Simulation summary

Within r2SCAN with spin–orbit coupling, electrons in Ta2O5 [Pmma] is found to have a highest power factor over relaxation time (with a coefficient of at least 100 microvolt per K, 300 K) of 5.6 ×10¹⁰ W/(m K² s) and a highest power factor over relaxation time (with a coefficient of at least 100 microvolt per K, 600 K) of 23 ×10¹⁰ W/(m K² s).